Task: estimate the MACE-MPA-0 (machine-learned potential) result for tetragonal Sn2Si3C4Ge [I-4m2, #119].
Answer: volume 14.8 Å³ per atom

Q: What does PBEsol give for B3N2As [I-4m2] (+0.75% uniaxial strain along [110])?
A: The energy relative to the unstrained cell is 0.583 meV/atom and the uniaxial stress, positive in tension is 3.275 GPa.